Computed values

With DFT (r2SCAN), we obtain for Ta<sub>4</sub>Mo<sub>3</sub> (I4/mmm) (+2% strain applied along the [100] axis) a reflectivity at 589 nm of 54.03 %, a 589 nm refractive index of 3.431, a 589 nm extinction coefficient of 3.197, a 193 nm refractive index of 1.168 and a 193 nm extinction coefficient of 3.261.
Calculations on Mo<sub>2</sub>Re<sub>2</sub>S<sub>7</sub>Se (P3m1) (external pressure of 2 GPa) with rev-vdW-DF2 yield an average volume per atom of 17.3 Å3/atom.